First-principles data

| compound | space group | system | method | remark | result |
|---|---|---|---|---|---|
| Y3RuO7 | C2221 | - | r2SCAN | - | u_rms(O) along a at 298 K 0.099 Å; rms vibrational amplitude of O in the b direction at 298 K 0.085 Å; 298 K rms displacement ⟨u_c²⟩^(1/2) of oxygen atoms 0.076 Å |
| BZBP (Ba₃ZnB₅O₁₀(PO₄)) | Pmn2₁, #31 | - | r2SCAN | - | per-axis rms displacement of Ba atoms from equilibrium at 0 K 0.038 Å; per-axis rms displacement of Zn atoms from equilibrium at 0 K 0.043 Å; per-axis rms displacement of B atoms from equilibrium at 0 K 0.052 Å; per-axis rms displacement of P atoms from equilibrium at 0 K 0.042 Å; per-axis rms displacement of O atoms from equilibrium at 0 K 0.058 Å |
| Eu3GaO6 | Cmc21 | - | r2SCAN | - | u_rms(O) along a at 298 K 0.087 Å; rms vibrational amplitude of O in the b direction at 298 K 0.082 Å; 298 K rms displacement ⟨u_c²⟩^(1/2) of oxygen atoms 0.079 Å |
| AgInGeS4 | I-4 | at 300 K | r2SCAN+rVV10 | - | cubic anharmonicity of the forces at classical thermal amplitudes as a percentage of the harmonic term 19; 4ph percentage of the scattering rate of heat-carrying modes 24; percentage of lattice thermal conductivity from wave-like tunnelling 4 |
| CdAlSbS | R3m | - | HSE06 + SOC | - | ni at 600 K 3.6e+15 cm⁻³; ni at 900 K 1.1e+17 cm⁻³ |
| Ta3Sb(PO4)6 | R3 | - | r2SCAN | without LO-TO splitting | top zone-centre optical mode 1250 cm-1 |
| Sn₃GeS₄ | Pm, #6 | - | r2SCAN+rVV10 | - | Sn-projected ⟨ωph⟩ 95 cm-1; Ge-projected ⟨ωph⟩ 126 cm-1; S-projected ⟨ωph⟩ 209 cm-1 |
| PtSnO₄ | I4₁md, #109 | at a temperature of 300 K | r2SCAN | - | frequency below which phonons contribute 50% of κL in 100 nm grains 105 cm-1; frequency below which phonons contribute 90% of κL in 100 nm grains 208 cm-1 |